Simulation summary

We ran transition-state theory on rev-vdW-DF2//r²SCAN+rVV10 on the reaction Hf(NMe2)4 → HfC8H24N4(H)* (in which the surface's O-H bond parts, with what it took from the surface in brackets; Hf(NMe2)4 = tetrakis(dimethylamido)hafnium) at a full inhibitor layer of benzotriazole (bound by benzotriazole + OH* → C6H4N3* + H2O; 4.2 per nm²) on non-crystalline HfO$_{2}$ with 6.7 surface OH groups per square nanometer (surface cell area 1.19 nm², p = 10 Pa) (remark: not checked against measurements; one patch of a glass that a learned potential made; the inhibitors move aside, over an unknown barrier; with estimated vibrations) and found that its activation energy of the reaction from the adsorbed state, from the local Arrhenius slope at 250 °C is 2.53 eV, its log10 of the first-order rate constant for reaction of the adsorbed species, in s⁻¹, at 250 °C is -14.5 and its log10 of the fraction of impinging molecules that react at 250 °C is -27.7.